Simulation summary

formula & system & theory & remark & C 1s core-level binding energy (CLBE, from the surface's pre-adsorption vacuum level, aligned to one measured peak) [eV] \\
\hline
dehydrated amorphous SiO2 with strained, exposed Si sites and 1.4 free OH/nm² & C atom (in C2H6In; bonded to 3 H and In; one of 2 alike) of reacted InMe3 (split into C2H6In (on O) and CH3 (on Si)), 0.69 nm⁻² coverage & r²SCAN ΔSCF on r²SCAN+rVV10 geometries & its lab check passed, but had no case like this; one small patch, and a learned potential made the glass; the surface is metastable, as it has a lower form; other products may be lower & 289.69 \\